Compound, Space group, Functional, Formation energy [eV/atom], observed
Cs2GeSe3, #12, r2SCAN+rVV10, -1.07, -
Ca5Au2N4, #130, r2SCAN meta-GGA, -0.82, -
spinel ZnFe2O4, -, r2SCAN meta-GGA, -1.64, "formation enthalpy -1188.1 kJ/mol (franklinite, 298.15 K)"
Y2RuGa4Si2, #139, r2SCAN meta-GGA, -0.56, -
Cu2CdSnTeSe3, #8, r2SCAN+rVV10, -0.38, -
CaY4Hg2Te2, #64, r2SCAN+rVV10, -1.03, -
arsenopyrite-type RhSb2, -, r2SCAN meta-GGA, -0.50, -
Nb13In3, #202, r2SCAN meta-GGA, -0.07, -
AgC2O2, P21/c, r2SCAN+rVV10, -0.40, -
Na2Sc(CO3)(PO4), #11, PBE0, -2.45, -
MgAg6In2, #136, r2SCAN meta-GGA, -0.08, -
Ta2AsS10, #18, r2SCAN+D4, -0.56, -